DFT results

Task: estimate the r2SCAN+rVV10 result for an O atom (in Cl3OW; bonded to W, and to Al of the surface) of reacted WOCl4 (split into Cl3OW (on Al and Ru) and Cl (on Al and Ru)) on bare RuAl(110) surface (coverage 1.00 per nm²) (remark: other products may be lower).
Answer: bond length O-W 1.77 Å, bond length O-Al (to the surface) 2.02 Å and height above the adsorbate-free surface's top heavy atom 2.1 Å